First-principles data

crystal  symmetry  system  theory  remark  result  expt.
tetragonal PbSi5N8  I-4  -  PET-OMat-S (machine-learned potential)  -  G_H 111.6 GPa; Young's modulus E in the Hill approximation 285.0 GPa; stiffness matrix element C11 321.2 GPa; stiffness matrix element C12 153.7 GPa; stiffness matrix element C13 165.6 GPa; stiffness matrix element C33 306.8 GPa  -
tetragonal SnSi9  I-4m2  -  SevenNet-l3i5 (machine-learned potential)  -  G_H 40.45 GPa; Young's modulus E in the Hill approximation 103.6 GPa; stiffness matrix element C11 139.1 GPa; stiffness matrix element C12 42.45 GPa; stiffness matrix element C13 56.04 GPa; stiffness matrix element C33 119.6 GPa  -
monoclinic Mg2CaCl6  C2/m  -  PET-OMAD-S+D3(BJ) (machine-learned potential)  -  G_H 13.59 GPa; Young's modulus E in the Hill approximation 34.38 GPa; ν_H 0.265  -
tetragonal PbHfO2S  P4/mmm  at 3 GPa  SevenNet-l3i5 (machine-learned potential)  -  G_H 61.85 GPa; Young's modulus E in the Hill approximation 159.7 GPa; stiffness matrix element C11 337.6 GPa; stiffness matrix element C12 110.0 GPa; stiffness matrix element C13 43.73 GPa; stiffness matrix element C33 168.8 GPa  -
cubic titanium(IV) oxide  Fd-3m  -  DFT-PBEsol  -  G_H 16.68 GPa; Young's modulus E in the Hill approximation 47.31 GPa; ν_H 0.418; polycrystalline longitudinal elastic wave velocity v_l 8.054 km s⁻¹; v_t (polycrystal) 3.021 km s⁻¹; Debye temperature from elastic constants 352.9 K  TiO2 (phase not stated): longitudinal speed of sound = 9.26 km/s (298 K); TiO2 (rutile, P42/mnm): shear modulus = 115 GPa, Young's modulus = 290 GPa, transverse speed of sound = 5.137 km/s (single crystal, 298 K, Hill average from single-crystal constants, ultrasonic pulse), Debye temperature = 780 K (low-temperature limit); TiO2 (tetragonal): Poisson's ratio = 0.268 (293 K, polycrystal average from single-crystal data)
MnFe2Co3  Cmmm  -  MEAM (force field)  -  G_H 68.80 GPa; Young's modulus E in the Hill approximation 185.3 GPa; ν_H 0.347; polycrystalline longitudinal elastic wave velocity v_l 5.972 km s⁻¹; v_t (polycrystal) 2.893 km s⁻¹; Debye temperature from elastic constants 428.1 K  -
tetragonal LiAgIn2S4  I-4  -  PET-OMat-S (machine-learned potential)  -  G_H 16.98 GPa; Young's modulus E in the Hill approximation 44.98 GPa; stiffness matrix element C11 55.77 GPa; stiffness matrix element C12 35.29 GPa; stiffness matrix element C13 36.43 GPa; stiffness matrix element C33 57.13 GPa  -
monoclinic Cd4TeSeS2  Cm  -  revPBE  -  G_H 12.96 GPa; Young's modulus E in the Hill approximation 35.15 GPa; ν_H 0.356; polycrystalline longitudinal elastic wave velocity v_l 3.436 km s⁻¹; v_t (polycrystal) 1.623 km s⁻¹  -
orthorhombic TaNbP2  Imm2  -  DFT-PBE  -  G_H 113.1 GPa; Young's modulus E in the Hill approximation 284.9 GPa; ν_H 0.259; polycrystalline longitudinal elastic wave velocity v_l 6.306 km s⁻¹; v_t (polycrystal) 3.596 km s⁻¹; Debye temperature from elastic constants 472.8 K  -
TiRuNbN3  P3m1  -  PET-OMat-S (machine-learned potential)  -  G_H 84.83 GPa; Young's modulus E in the Hill approximation 228.5 GPa; stiffness matrix element C11 455.3 GPa; stiffness matrix element C12 197.4 GPa; stiffness matrix element C13 178.7 GPa; stiffness matrix element C33 285.7 GPa  -
SrAl2HfO6  P4/mmm  -  SevenNet-l3i5 (machine-learned potential)  -  G_H 115.2 GPa; Young's modulus E in the Hill approximation 286.9 GPa; stiffness matrix element C11 311.6 GPa; stiffness matrix element C12 146.5 GPa; stiffness matrix element C13 106.2 GPa; stiffness matrix element C33 352.0 GPa  -
orthorhombic PdAuSn8  C222  -  PET-MAD-S 1.6 (machine-learned potential)  -  G_H 18.96 GPa; Young's modulus E in the Hill approximation 50.92 GPa  -
CdCr2Te4  Fd-3m  -  SevenNet-l3i5 (machine-learned potential)  -  G_H 13.32 GPa; Young's modulus E in the Hill approximation 36.84 GPa; stiffness matrix element C11 65.08 GPa; stiffness matrix element C12 46.05 GPa; stiffness matrix element C44 16.69 GPa  -
Mn6PtNiN2  P4/mmm  -  PET-OMat-S (machine-learned potential)  -  G_H 55.76 GPa; Young's modulus E in the Hill approximation 135.9 GPa; stiffness matrix element C11 169.3 GPa; stiffness matrix element C12 71.73 GPa; stiffness matrix element C13 29.64 GPa; stiffness matrix element C33 136.7 GPa  -
monoclinic Zr4As5P3  Pm  -  PET-OMAD-S (machine-learned potential)  -  G_H 75.41 GPa; Young's modulus E in the Hill approximation 186.8 GPa  -
LaTaO4  P2/c  -  DFT-r2SCAN  -  G_H 63.15 GPa; Young's modulus E in the Hill approximation 165.7 GPa; ν_H 0.312; polycrystalline longitudinal elastic wave velocity v_l 5.477 km s⁻¹; v_t (polycrystal) 2.865 km s⁻¹  -
MgO  Fm-3m  -  AM05  -  G_H 124.5 GPa; Young's modulus E in the Hill approximation 289.1 GPa; ν_H 0.161; polycrystalline longitudinal elastic wave velocity v_l 9.394 km s⁻¹; v_t (polycrystal) 5.969 km s⁻¹; Debye temperature from elastic constants 920.0 K  shear modulus = 132 GPa (ceramic, 298 K, extrapolated to zero porosity), Young's modulus = 310 GPa (NaCl type, polycrystal), Poisson's ratio = 0.18 (cubic), longitudinal speed of sound = 9.696 km/s (rock salt, 293 K, Hill average of single-crystal constants, resonance), transverse speed of sound = 5.964 km/s (periclase, polycrystal, 307.6 K), Debye temperature = 942 K (298 K, from elastic constants, sound velocities)
orthorhombic Ti3NbSi8  C222  -  SevenNet-l3i5 (machine-learned potential)  -  G_H 65.23 GPa; Young's modulus E in the Hill approximation 172.6 GPa  -
tetragonal SrCaAsBr  P4/mmm  -  DFT-PBEsol  doubtful  G_H 23.51 GPa; Young's modulus E in the Hill approximation 59.17 GPa; ν_H 0.258; polycrystalline longitudinal elastic wave velocity v_l 4.183 km s⁻¹; v_t (polycrystal) 2.388 km s⁻¹; Debye temperature from elastic constants 258.8 K  -
rhombohedral Li2TaNbO6  R-3  -  MACE-MPA-0+D3(BJ) (machine-learned potential)  -  G_H 96.51 GPa; Young's modulus E in the Hill approximation 237.5 GPa; stiffness matrix element C11 275.2 GPa; stiffness matrix element C12 61.58 GPa; stiffness matrix element C13 98.94 GPa; stiffness matrix element C33 253.2 GPa  -
TaNb2W3  P1  -  PET-OMat-S (machine-learned potential)  -  G_H 66.79 GPa; Young's modulus E in the Hill approximation 182.6 GPa; maximum phonon frequency at Γ (simulation cell) 236.5 cm⁻¹; ΔE relative to the Amm2 configuration -3.666 meV per atom; ν_H 0.367; polycrystalline longitudinal elastic wave velocity v_l 4.624 km s⁻¹  -
orthorhombic MgHgSeTe  Pmm2  -  PET-OMat-S (machine-learned potential)  -  G_H 13.68 GPa; Young's modulus E in the Hill approximation 36.65 GPa; ν_H 0.339; polycrystalline longitudinal elastic wave velocity v_l 3.173 km s⁻¹; v_t (polycrystal) 1.566 km s⁻¹; Debye temperature from elastic constants 164.7 K  -
monoclinic Mg3Cd4SeTe6  Cm  -  PET-OMat-S (machine-learned potential)  -  G_H 12.95 GPa; Young's modulus E in the Hill approximation 34.63 GPa  -
cubic double perovskite ScPb2SbO6  -  -  SevenNet-0 (machine-learned potential)  -  G_H 74.13 GPa; Young's modulus E in the Hill approximation 190.2 GPa; stiffness matrix element C11 257.2 GPa; stiffness matrix element C12 90.61 GPa; stiffness matrix element C44 68.58 GPa; ν_H 0.283  -